First-principles data

According to ωB97X-D3(BJ), gaseous TiCp2Me2⁺ (doublet, cation of: bis(cyclopentadienyl)dimethyltitanium) has a Hirshfeld spin population on each cyclopentadienyl ligand of 0.01, a minimum Hirshfeld spin population of an individual coordinated methyl group of 0.00 and a max Hirshfeld ρ_spin on one CH₃ ligand of 0.78.